Calculated properties

According to hybrid DFT (HSE06), K$_3$BeF$_5$ in #215 has a calculated smallest direct gap of 7.87 eV, a crystallographic density D$_x$ of 2.36 g/cc and a decomposition energy ΔE$_d$ (compound minus competing phases) of 24 meV atom⁻¹.
According to hybrid DFT (HSE06), TcAsP$_3$ in #2 has a calculated smallest direct gap of 1.27 eV.
According to r2SCAN+rVV10, PaUO$_5$ in #51 has a formation energy of -3.67 eV/atom.
According to DFT-PBE, YOsCl in #129 has a formation energy of -0.90 eV/atom.
According to r2SCAN+rVV10, α-stannous oxide in #129 has a net spin moment of 0.00 μB/atom.
At the a study of an altermagnet's splitting in HSE06 (with r2SCAN+U's k-mesh correction) level, Ni$_2$CrO$_5$ in #141 (remark: from a coarse k-mesh) shows a HSE06 mean altermagnetic band splitting of 0.068 eV.
At the DFT (r2SCAN) level, LiTiCo$_2$ in #225 shows an average volume per atom of 11.7 Å³/atom.
At the r2SCAN+rVV10 level, LiAgCu$_2$I$_4$ in #111 shows a net spin moment of 0.00 μB/atom.
According to r2SCAN+U, Ni$_3$O$_3$F in #166 has a calculated band gap of 0.00 eV.
According to r2SCAN+rVV10, Tl2Cu3Pd2PtO8 in Pmm2 has a maximum spin polarization of the current over all directions of 0.0 %, a maximum altermagnetic spin splitting of 0.00 eV and an avg. altermagnetic splitting ΔE$_{avg}$ of 0.000 eV.
At the DFT-PBE level, ReOs in #187 shows a net spin moment of 0.00 μB/atom.
At the DFT (r2SCAN) level, AgXeF$_4$ in #53 shows a calculated smallest direct gap of 0.87 eV.
According to r2SCAN+U, La$_6$Co$_5$TeO$_{18}$ in #14 has a modulus of rigidity (G) of 68 GPa and a modulus of elasticity of 176 GPa.
At the r2SCAN+U level, Mn$_2$F$_5$ in #2 shows a calculated smallest direct gap of 0.96 eV.
At the DFT (r2SCAN) level, gold dioxide (AuO$_2$) in #10 shows a formation energy of 0.10 eV/atom.
At the r2SCAN+D4 level, H$_3$PO$_2$ in #4 shows a crystallographic density D$_x$ of 1.89 g/cc and a decomposition energy ΔE$_d$ (compound minus competing phases) of 41 meV atom⁻¹. Measurements on H3PO2 (phase not stated) find a density of 1.49 g/cm³ (298 K).
According to DFT (r2SCAN), CuFe$_3$O$_6$ in #7 (species: O2, start: crystal) (remark: the crystal is unstable) has a decomposition energy per O$_2$ released of -0.63 eV per molecule.
At the r2SCAN fit to orders, mean field level, LiCr$_2$F$_6$ in #7 (transition: Curie) shows a mean-field estimate of the Curie point from J$_{ij}$ fitted to spin-configuration energies of 166 K.
According to DFT (r2SCAN), Mg2BeN2 in Ibam has an average volume per atom of 9.1 Å³/atom.
At the DFT (r2SCAN) level, ordered TlBr$_{0.25}$Cl$_{0.75}$ in #229 shows a r2SCAN electronic dielectric constant of 5.27.
According to DFT (r2SCAN), La(BrO)(CO$_3$) in #38 has a calculated band gap of 2.19 eV.
At the r2SCAN+rVV10 level, MgBe$_3$Se$_4$ in #215 shows a crystallographic density D$_x$ of 3.97 g/cc, a decomposition energy ΔE$_d$ (compound minus competing phases) of 82 meV atom⁻¹ and a cohesive energy of 4.03 eV/atom.
At the HSEsol level, Cs$_2$SrPbI$_6$ in #123 shows a calculated band gap of 2.80 eV.
According to PBEsol+DMFT at 600 K, paramagnetic, SrLaNiO$_4$ in #107 has an effective mass enhancement from dynamical mean-field theory of 2.4, a γ per formula unit (DMFT) of 7.8 mJ/(mol K²), a largest equal-time local moment ⟨m_z²⟩^(1/2) from dynamical mean-field theory (DMFT) of 1.35 μ_B, a max. long-lived local moment m$_z$ (DMFT, PM phase) of 0.6 μ_B and a DMFT bandgap E$_g$ in the PM phase of 0.0 eV.
At the DFT (r2SCAN) level, ThBC in I41/amd shows a calculated band gap of 0.00 eV.
At the DFT (r2SCAN) level, Sr$_2$GeP$_4$ in #122 shows a formation energy of -0.80 eV/atom.
At the r2SCAN+rVV10 level, BiPtTeCl in Pca21 shows a net spin moment of 0.00 μB/atom.
According to r2SCAN+U+rVV10, PbMn2O4 in P-1 has a formation energy of -1.79 eV/atom.
According to r2SCAN+D4, HPO$_3$ in #57 has a crystallographic density D$_x$ of 2.60 g/cc and a decomposition energy ΔE$_d$ (compound minus competing phases) of -33 meV atom⁻¹. In experiments on HPO3 (amorphous), the density is 2.176 g/cm³ (195 K, gas volumetry).
At the r2SCAN+U level, Ba$_3$Sr$_2$Fe$_3$O$_{12}$ in #160 (remark: the magnetic order is undecided) shows a net spin moment of 0.60 μB/atom.
At the DFT (r2SCAN) level, Ta$_8$W$_3$Re$_5$S$_2$ in #99 shows a formation energy of -0.47 eV/atom.
According to DFT (r2SCAN), Ho$_3$NSe$_3$ in #15 (remark: 4f moments left out) has a net spin moment of 0.00 μB/atom.